According to r2SCAN-L, BaCuAl2 (R-3m) (on the lattice of BaPtAl2) has a calculated band gap of 0.00 eV. At the PBEsol level, ordered MgSi₁.₅Ge₀.₅O₅ (P1̄) shows a lowest optical phonon at the zone centre (negative if imaginary) of 152.8 cm⁻¹, a mean electronic relative permittivity of 3.181 and a long-wavelength refractive index (mean over directions) of 1.784. According to LDA, NOF (P212121) (at 4.5 GPa) (remark: doubtful: the cells may differ in a second way, such as a distortion that only some of them made, so their differences needn't come from the stated change; without LO-TO splitting) has a top optical phonon of 2003 cm⁻¹. At the MACE-MPA-0 (machine-learned potential) level, TiPdIn (P6₃/mmc) shows a shear modulus (Hill average) of 31.95 GPa, a Young's modulus (Hill average) of 87.39 GPa, an elastic constant C11 of 185.4 GPa, an elastic constant C12 of 117.5 GPa, an elastic constant C13 of 59.53 GPa and an elastic constant C33 of 163.6 GPa.